DFT results

Within HSE06 with spin-orbit coupling, tetragonal Al1 In1 Mg1 Te4 (I4̄) is found to have an overall weight of one spin axis in the VB-edge spin texture with the HSE06 hybrid functional of 52 %, a CBM spin splitting (HSE06) of 0.000 meV, a CBM k-linear spin-splitting strength (HSE06+SOC) of 0.11 eV Å, a HSE06 Rashba fraction of the CBM spin texture of 0.00 %, a HSE06 single-axis weight of the spin polarisation at the bottom of the conduction band of 50 % and a HSE06 overall share of conduction-band-edge spins along a single axis of 50 %.